Simulation summary

AlO3Sc in C2/m, -0.75% biaxial strain in the (001) plane
functional: GGA-PBEsol
remark: doubtful
electron effective mass: 1.35 m0

Al2SSe in R3m
functional: r2SCAN+D3(BJ)
electron effective mass: 0.50 m0

Ga6TeSe2S3, sheet
functional: LDA
electron effective mass: 0.18 m0

AlB3N4 in P-6m2
functional: r2SCAN+rVV10
electron effective mass: 0.89 m0

hexagonal La2O3 in P-3m1, +1.5% biaxial strain in the (10-10) plane, other dimensions held
functional: WC
remark: doubtful
electron effective mass: 1.37 m0

HfO4Zr in P21/m
functional: GGA-PBE
electron effective mass: 0.83 m0

S2Se3Te3Zn8 in Pm, -4.5% biaxial strain in the (001) plane, other dimensions held
functional: GGA-PBE
electron effective mass: 0.12 m0

Br3CdCs in P63/mmc, +1% uniaxial strain along [0001], other dimensions held
functional: r²SCAN
electron effective mass: 0.33 m0

corundum-type In2O3 in R-3c, +3% uniaxial strain along [0001], other dimensions held
functional: GGA-PBEsol
electron effective mass: 0.14 m0
expt.: unstrained In2O3 (Ia-3): electron mass = 0.3 m_e (crystalline)

alpha-AlLiO2, -0.75% biaxial strain in the (0001) plane
functional: PBE+D4
electron effective mass: 0.52 m0

Pb4S2SeTe in Pmm2
functional: TASK
electron effective mass: 0.75 m0

Cl6GeK2Sn in Pm, +1.5% biaxial strain in the (100) plane
functional: GGA-PBEsol
electron effective mass: 1.49 m0

MoS7TeW3, free-standing 2D crystal, +1.2% biaxial strain in its plane
functional: revTPSS
electron effective mass: 0.34 m0

HfO2 in Pca21, +2% uniaxial strain along [100]
functional: GGA-PBE
remark: doubtful
electron effective mass: 1.63 m0

AlIn3O6 in R3
functional: GGA-PBEsol
electron effective mass: 0.20 m0

CdMg5Te6 in C2, +1% uniaxial strain along [010]
functional: r²SCAN
electron effective mass: 0.36 m0

KLaO6Ti2 in I-42m
functional: BLYP
electron effective mass: 1.09 m0

CdHgPBr in Pmm2
functional: vdW-DF-cx
electron effective mass: 0.13 m0

MgO7Zn6 in Cm, +1.5% biaxial strain in the (001) plane
functional: RPBE
electron effective mass: 0.19 m0

GaIn3P4 in P-43m
functional: PBE+D3
electron effective mass: 0.07 m0

SnSiO4 in F-43m
functional: r²SCAN
electron effective mass: 0.51 m0

Hf3TiO8 in Pmm2
functional: r²SCAN
remark: doubtful
electron effective mass: 3.36 m0

CdSe2Zn in P3m1
functional: LDA
electron effective mass: 0.06 m0

Y2ScInN4 in R3m, +1% biaxial strain in the (11-20) plane
functional: GGA-PBE
remark: doubtful
electron effective mass: 0.37 m0